First-principles data

According to PBEsol, neutral Sb_Sn in CaSbSn2 [P4/mmm] (32-atom cell, from the pure elements) has a ΔEf of 0.08 eV.